Calculations on BiCuS [P1] (T/K = 300) with DFT-r2SCAN yield a frequency at which the normalised accumulated lattice thermal conductivity reaches 50% of 36 cm-1 and a frequency at which the normalised accumulated lattice thermal conductivity reaches 90% of 141 cm-1.